Computed values

With PBEsol, we obtain for IrPt (space group P-3m1) ((3,3) superlattice) a volume of 14.5 A^3/atom.